With LDA, we obtain for Cd2HgS2Se [R3m] an elastic constant C44 of 14.16 GPa, a Poisson's ratio (Hill average) of 0.377, a longitudinal speed of sound in a polycrystal of 3.683 km/s, a transverse speed of sound in a polycrystal of 1.635 km/s and an elastic Debye temperature of 186.4 K.

Calculations on ordered In0.6Ga0.4N [R3m] with PBEsol yield an elastic constant C44 of 54.26 GPa, a Poisson's ratio (Hill average) of 0.312, a Vickers hardness (empirical estimate) of 9.716 GPa, a longitudinal speed of sound in a polycrystal of 5.946 km/s, a transverse speed of sound in a polycrystal of 3.110 km/s and an elastic Debye temperature of 431.5 K.

With PET-OMat-S (machine-learned potential), we obtain for Ti4Al3 [I4/mmm] an elastic constant C44 of 51.49 GPa, a Poisson's ratio (Hill average) of 0.343, a longitudinal speed of sound in a polycrystal of 6.165 km/s, a transverse speed of sound in a polycrystal of 3.014 km/s and an elastic Debye temperature of 394.5 K.

With SevenNet-l3i5 (machine-learned potential), we obtain for AlTlPAs [R3m] an elastic constant C44 of 22.54 GPa, a Poisson's ratio (Hill average) of 0.282, a longitudinal speed of sound in a polycrystal of 4.084 km/s, a transverse speed of sound in a polycrystal of 2.249 km/s and an elastic Debye temperature of 252.0 K.

With EAM (force field), we obtain for Al8NiTi2 [P4/mmm] an elastic constant C44 of 22.39 GPa, a Poisson's ratio (Hill average) of 0.366, a longitudinal speed of sound in a polycrystal of 5.296 km/s, a transverse speed of sound in a polycrystal of 2.435 km/s and an elastic Debye temperature of 316.4 K.

Calculations on ZrTl3Y3Te8 [R-3m] with PET-OMAD-S (machine-learned potential) yield an elastic constant C44 of 23.58 GPa, a Poisson's ratio (Hill average) of 0.226, a longitudinal speed of sound in a polycrystal of 2.904 km/s, a transverse speed of sound in a polycrystal of 1.728 km/s and an elastic Debye temperature of 176.0 K.

With MACE-MPA-0 (machine-learned potential), we obtain for TiNbMo3 [R3m] an elastic constant C44 of 111.1 GPa, a Poisson's ratio (Hill average) of 0.345, a longitudinal speed of sound in a polycrystal of 6.257 km/s, a transverse speed of sound in a polycrystal of 3.046 km/s and an elastic Debye temperature of 401.8 K.

Calculations on ScAuIn [F-43m] with r²SCAN yield an elastic constant C44 of 23.29 GPa, a Poisson's ratio (Hill average) of 0.378, a longitudinal speed of sound in a polycrystal of 3.801 km/s, a transverse speed of sound in a polycrystal of 1.682 km/s and an elastic Debye temperature of 198.9 K.

With PBEsol, we obtain for Pb2Sn2SeTe3 [R3m] an elastic constant C44 of 48.28 GPa, a Poisson's ratio (Hill average) of 0.244, a longitudinal speed of sound in a polycrystal of 3.408 km/s, a transverse speed of sound in a polycrystal of 1.982 km/s and an elastic Debye temperature of 208.6 K.

With PBEsol, we obtain for ordered Zn0.2Hg0.8Se [I-4m2] an elastic constant C44 of 24.13 GPa, a Poisson's ratio (Hill average) of 0.364, a longitudinal speed of sound in a polycrystal of 3.140 km/s, a transverse speed of sound in a polycrystal of 1.453 km/s and an elastic Debye temperature of 161.6 K.

With PET-OMAD-S (machine-learned potential), we obtain for Al5In2P3As4 [R3m] an elastic constant C44 of 29.88 GPa, a Poisson's ratio (Hill average) of 0.285, a Vickers hardness (empirical estimate) of 5.189 GPa, a longitudinal speed of sound in a polycrystal of 5.439 km/s, a transverse speed of sound in a polycrystal of 2.981 km/s and an elastic Debye temperature of 346.8 K.

With PBEsol, we obtain for Hg5SSeTe3 [R3m] an elastic constant C44 of 11.74 GPa, a Poisson's ratio (Hill average) of 0.366, a longitudinal speed of sound in a polycrystal of 2.832 km/s, a transverse speed of sound in a polycrystal of 1.303 km/s and an elastic Debye temperature of 138.5 K.